compound, symmetry, system, method, remark, result
Nb4CuGaC2, P-6m2, "(11-20) slab, 4.7 Å thick film", MACE-MPA-0 (machine-learned potential), -, surface formation energy 2.11 J/m²
ZrSn3S4Se4, C2/m, -, evGW@r2SCAN, -, calculated max. energy gap near EF 0.927 eV; calculated electronic gap between occupied and empty levels 0.927 eV
TiNiAl2, P3m1, "Au-for-Ni substitution (AuNi), 1 out of 9", r2SCAN, -, substitution energy 0.25 eV
Au4In7Bi, P-43m, "neutral Au interstitial (Au_i), 24-atom cell, chemical potentials of the pure elements", r2SCAN+rVV10, -, defect formation enthalpy ΔHf 0.95 eV
BaIrIn2, Cmcm, "(110) slab, 12.3 Å thick film", r2SCAN, -, surface formation energy 0.94 J/m²
Sc4Ga2AlBN8, P1, -, r2SCAN, doubtful: the cell and its end members may not have kept one structure, ΔH_mix relative to Sc2GaAlN4 (Cm) and Sc2GaBN4 (Cm) 61.30 meV atom⁻¹
MgHg4STe4, I-4m2, "(100) surface, 9.1 Å film", PBEsol+D3, doubtful: it includes the strain energy of another functional's geometry, surface formation energy 0.38 J/m²
YGe2TaO8, I-4m2, "neutral vacancy on the O sublattice (VO) (site 1 of 2), 36-atom host supercell", LDA, -, calculated max. energy gap near EF 2.440 eV; calculated electronic gap between occupied and empty levels 2.440 eV